PBE0-D3(BJ)/SMD//B3LYP-D4 with 12 explicit outer waters predicts that the formation of [Cu(C₆H₄N₃)₂]⁻ from [Cu(C₆H₄N₃)(H₂O)] and C₆H₄N₃⁻ in aqueous solution with release of H₂O (ligand, in any protonation state: benzotriazole) (remark: the same calculation in ωB97M-V/SMD missed its lab check; the method's mean absolute error on like measurements is 3.3 log units) has a log10 of the binding constant at 25 °C of 6.6.

ωB97M-V/SMD//B3LYP-D4 with 12 explicit outer waters predicts that the reaction [Ru(C₂H₃N₃)(H₂O)₅]²⁺ + C₂H₃N₃ ⇌ [Ru(C₂H₃N₃)₂(H₂O)₄]²⁺ + H₂O in aqueous solution (ligand, in any protonation state: 1,2,4-triazole) (remark: this method missed its lab check; the method's mean absolute error on like measurements is 2.5 log units) has a log10 of the binding constant at 25 °C of 8.4 and a standard Gibbs energy of reaction at 25 °C of -47.7 kJ/mol.

PBE0-D3(BJ)/SMD//B3LYP-D4 with no outer waters gives the ligand substitution reaction [Fe(H₂O)₆]³⁺ + C₇H₆N₂ → [Fe(C₇H₆N₂)(H₂O)₅]³⁺ + H₂O in water (ligand, in any protonation state: benzimidazole) (remark: the same calculation in ωB97M-V/SMD missed its lab check; the method's mean absolute error on like measurements is 10.0 log units) a log10 of the binding constant at 25 °C of 5.8.

r2SCAN-D4/SMD//B3LYP-D4 with no outer waters gives the ligand substitution reaction [Fe(C₃H₄N₂)₂(H₂O)₄]³⁺ + C₃H₄N₂ → [Fe(C₃H₄N₂)₃(H₂O)₃]³⁺ + H₂O in water (ligand, in any protonation state: imidazole) (remark: the same calculation in ωB97M-V/SMD missed its lab check; the method's mean absolute error on like measurements is 10.1 log units) a log10 of the binding constant at 25 °C of 5.0.

ωB97M-V/SMD//B3LYP-D4 with no outer waters gives the aqueous equilibrium [Hg(C2H3O2)(H2O)3]⁺ + C2H3O2⁻ ⇌ [Hg(C2H3O2)2(H2O)2] + H2O (ligand, in any protonation state: acetate) (remark: this method missed its lab check; the method's mean absolute error on like measurements is 9.3 log units) a log10 of the binding constant at 25 °C of 10.4 and a standard Gibbs energy of reaction at 25 °C of -59.6 kJ/mol.

PBE0-D3(BJ)/SMD//B3LYP-D4 with no outer waters gives the complexation equilibrium [Pb(C₃H₄N₂)(H₂O)₄]²⁺ + C₃H₄N₂ ⇄ [Pb(C₃H₄N₂)₂(H₂O)₄]²⁺ in water (ligand, in any protonation state: pyrazole) (remark: the same calculation in ωB97M-V/SMD missed its lab check; the method's mean absolute error on like measurements is 10.0 log units) a log10 of the binding constant at 25 °C of -0.8.

PBE0-D3(BJ)/SMD//B3LYP-D4 with 12 explicit outer waters gives the formation of [VO(NO₃)(H₂O)₄]⁺ from [VO(H₂O)₅]²⁺ and NO₃⁻ with release of H₂O in aqueous solution (ligand, in any protonation state: nitrate) (remark: the same calculation in ωB97M-V/SMD missed its lab check; the method's mean absolute error on like measurements is 3.3 log units; a structure keeps a stray imaginary mode) a log10 of the binding constant at 25 °C of 1.9.

ωB97M-V/SMD//B3LYP-D4 with 12 explicit outer waters gives the binding of C₃H₂O₄²⁻ to [Mo(H₂O)₆]³⁺ in water to give [Mo(C₃H₂O₄)(H₂O)₄]⁺ and 2 H₂O (ligand, in any protonation state: malonate) (remark: this method missed its lab check; the method's mean absolute error on like measurements is 2.5 log units) a log10 of the binding constant at 25 °C of 15.7 and a standard Gibbs energy of reaction at 25 °C of -89.4 kJ/mol.

ωB97M-V/SMD//B3LYP-D4 with 12 explicit outer waters plus a DLPNO-CCSD(T) correction found without them gives [Au(C₂H₈N₂)(H₂O)₂]³⁺(aq) + C₂H₈N₂(aq) ⇌ [Au(C₂H₈N₂)₂]³⁺(aq) + 2 H₂O (ligand, in any protonation state: ethylenediamine) (remark: the same calculation in ωB97M-V/SMD missed its lab check; the method's mean absolute error on like measurements is 2.3 log units; a structure keeps a stray imaginary mode) a log10 of the binding constant at 25 °C of 29.9.

r2SCAN-D4/SMD//B3LYP-D4 with no outer waters gives [La(C₂O₄)(H₂O)₇]^+ + C₂O₄^2- = [La(C₂O₄)₂(H₂O)₄]^- + 3 H₂O (aqueous) (ligand, in any protonation state: oxalate) (remark: the same calculation in ωB97M-V/SMD missed its lab check; the method's mean absolute error on like measurements is 10.1 log units) a log10 of the binding constant at 25 °C of 8.3.

ωB97M-V/C-PCM//B3LYP-D4 with no outer waters predicts that the binding of C₇H₃NO₄²⁻ to [Ce(H₂O)₈]³⁺ in water to give [Ce(C₇H₃NO₄)(H₂O)₆]⁺ and 2 H₂O (ligand, in any protonation state: dipicolinate) (remark: the same calculation in ωB97M-V/SMD missed its lab check) has a log10 of the binding constant at 25 °C of 33.8.

LC-ωPBE-D3(BJ)/SMD//B3LYP-D4 with no outer waters gives the displacement of 4 H₂O from aqueous [Fe(C₆H₄O₂)(H₂O)₄] by C₆H₄O₂²⁻ to form [Fe(C₆H₄O₂)₂]²⁻ (ligand, in any protonation state: catecholate) (remark: the same calculation in ωB97M-V/SMD missed its lab check; the method's mean absolute error on like measurements is 10.4 log units) a log10 of the binding constant at 25 °C of 21.7.

ωB97M-V/SMD//B3LYP-D4 with no outer waters gives [Ce(C₆H₄O₂)(H₂O)₇]^+ + C₆H₄O₂^2- = [Ce(C₆H₄O₂)₂(H₂O)₄]^- + 3 H₂O (aqueous) (ligand, in any protonation state: catecholate) (remark: this method missed its lab check; the method's mean absolute error on like measurements is 9.3 log units) a log10 of the binding constant at 25 °C of 17.1 and a standard Gibbs energy of reaction at 25 °C of -97.7 kJ/mol.

ωB97M-V/SMD//B3LYP-D4 with no outer waters predicts that the binding of C₅H₇NO₄²⁻ to [Ga(H₂O)₆]³⁺ in water to give [Ga(C₅H₇NO₄)(H₂O)₃]⁺ and 3 H₂O (ligand, in any protonation state: L-glutamate) (remark: this method missed its lab check; the method's mean absolute error on like measurements is 9.3 log units) has a log10 of the binding constant at 25 °C of 31.6 and a standard Gibbs energy of reaction at 25 °C of -180.5 kJ/mol.